Computed values

| compound | space group | case | functional | DOS near EF (about ±0.2 eV) [states/eV per atom] |
|---|---|---|---|---|
| Mo2Al3 | I4/mmm, #139 | at 6 GPa | hybrid DFT (HSE06) | 0.312 |